DFT results

Formula; Space group; Case; measured; Method; Remark; Result
Ca5V2Bi6; Pbam; -; -; GGA-PBE; -; maximum spin magnetic moment on a single atom 1.940 μ_B
Ba2LaFe3O9; P-3m1; under uniaxial strain of +1% in the [11-20] direction; -; PET-OMat-S (machine-learned potential); -; "strain energy E_s 0.828 meV per atom; uniaxial stress (tension positive) 2.058 GPa"
ordered Ga0.5Al0.5P; P-4m2; -; -; GGA-PBE; -; incompressibility 79 GPa
MnFeNi2; C2/m; -; -; GGA-PBE; not the ground state; "DOS within ~0.2 eV of E_F 1.510 states/eV per atom; Fermi velocity averaged over the Fermi surface 2.184 10⁵ m/s; degree of spin polarisation around E_F 6.35 %; maximum spin magnetic moment on a single atom 2.136 μ_B"
ordered Hf0.5Ti0.5O2; P21/c; -; Hf0.5Ti0.5O2 (Pbcn): density 7.21 g/cm³; GGA-PBEsol; -; "calculated density 7.097 g/cm3; average nearest-neighbor distance 1.968 Å; lattice parameter a 5.592 Å; cell length b 4.720 Å; lattice constant c 5.608 Å; β angle of the conventional unit cell 113.4 degrees"
BiSbS3; -; sheet; -; r²SCAN; doubtful; EA 5.15 eV
InAlGa2O6; R3; -; -; GGA-PBEsol; -; "lattice parameter a 5.074 Å; lattice constant c 13.62 Å; calculated density 6.186 g/cm3; average nearest-neighbor distance 1.936 Å"
ordered W0.5Mo0.5Al5; P312; under uniaxial strain of +2% in the [11-20] direction; -; GGA-PBE; -; DOS within ~0.4 eV of E_F 0.196 states/eV per atom